Computed values

r2SCAN+rVV10 run on Na1 Rb1 Se3 in Cmc21, orthorhombic finished: m_e* = 0.57 m₀